Formula, Symmetry, System, Functional, Remark, Result, experiment
In3BP2As2, R3m, -, GGA-PBE, -, elastic constant C33 140.5 GPa; elastic constant C44 27.53 GPa; Poisson's ratio (Voigt–Reuss–Hill average) 0.304; empirical Vickers hardness estimate 4.161 GPa; polycrystalline longitudinal elastic wave velocity vl 4.480 km/s; transverse elastic wave velocity in the polycrystal 2.377 km/s, -
MgPb, #166, at the lattice parameters of InPb, GGA-PBE, -, elastic constant C33 23.37 GPa; elastic constant C44 3.50 GPa; Poisson's ratio (Voigt–Reuss–Hill average) 0.366; polycrystalline longitudinal elastic wave velocity vl 2.218 km/s; transverse elastic wave velocity in the polycrystal 1.018 km/s; Debye temperature ΘD from the average sound velocity 110.0 K, -
Cs3AgO, #194, -, GGA-PBEsol, -, elastic constant C33 26.45 GPa; elastic constant C44 1.65 GPa; Poisson's ratio (Voigt–Reuss–Hill average) 0.285; polycrystalline longitudinal elastic wave velocity vl 1.715 km/s; transverse elastic wave velocity in the polycrystal 0.941 km/s; Debye temperature ΘD from the average sound velocity 92.43 K, -
InAlO3, R3c, -, GGA-PBE, -, elastic constant C33 239.5 GPa; elastic constant C44 84.00 GPa; Poisson's ratio (Voigt–Reuss–Hill average) 0.263; polycrystalline longitudinal elastic wave velocity vl 7.005 km/s; transverse elastic wave velocity in the polycrystal 3.974 km/s; Debye temperature ΘD from the average sound velocity 599.8 K, -
ZrSSe, #156, -, rev-vdW-DF2, -, elastic constant C33 39.94 GPa; elastic constant C44 11.31 GPa, -
Sr2HfNbO6, #123, at the lattice parameters of Ba2HfNbO6, GGA-PBEsol, -, elastic constant C33 302.9 GPa; elastic constant C44 64.33 GPa, -
Cd2STe, #160, -, r²SCAN, -, elastic constant C33 80.28 GPa; elastic constant C44 12.64 GPa; Poisson's ratio (Voigt–Reuss–Hill average) 0.341; polycrystalline longitudinal elastic wave velocity vl 3.463 km/s; transverse elastic wave velocity in the polycrystal 1.699 km/s; Debye temperature ΘD from the average sound velocity 182.4 K, -
zirconium mononitride, #194, -, GGA-PBEsol, -, elastic constant C33 550.0 GPa; elastic constant C44 86.59 GPa; Poisson's ratio (Voigt–Reuss–Hill average) 0.278; polycrystalline longitudinal elastic wave velocity vl 7.634 km/s; transverse elastic wave velocity in the polycrystal 4.234 km/s; Debye temperature ΘD from the average sound velocity 608.6 K, "ZrN (B1, Fm-3m): Debye temperature = 515 K (calorimetric, computed per mole of metal atoms only, low-temperature specific heat); ZrN (Fm-3m): Poisson's ratio = 0.25"
ScCu2InO4, #164, -, r2SCAN+D3(BJ), -, elastic constant C33 383.4 GPa; elastic constant C44 18.59 GPa; Poisson's ratio (Voigt–Reuss–Hill average) 0.366; polycrystalline longitudinal elastic wave velocity vl 6.086 km/s; transverse elastic wave velocity in the polycrystal 2.800 km/s; Debye temperature ΘD from the average sound velocity 399.0 K, -
YGa2, #191, -, GGA-PBEsol, doubtful, elastic constant C33 98.02 GPa, -
InAlSb2, R3m, -, GGA-PBEsol, -, elastic constant C33 90.60 GPa; elastic constant C44 21.63 GPa; Poisson's ratio (Voigt–Reuss–Hill average) 0.281; empirical Vickers hardness estimate 3.697 GPa; polycrystalline longitudinal elastic wave velocity vl 4.004 km/s; transverse elastic wave velocity in the polycrystal 2.209 km/s, -
NbNi4, #87, -, GGA-PBEsol, -, elastic constant C33 299.8 GPa; elastic constant C44 118.4 GPa; Poisson's ratio (Voigt–Reuss–Hill average) 0.343; polycrystalline longitudinal elastic wave velocity vl 6.002 km/s; transverse elastic wave velocity in the polycrystal 2.938 km/s; Debye temperature ΘD from the average sound velocity 433.9 K, -